Q: What does DFT-r2SCAN give for a lanthanum dopant on an aluminum site in zinc-blende AlSb (neutral, La relaxed off the site, like an interstitial beside a vacancy)?
A: The displacement of La from the lattice site is 1.14 Å.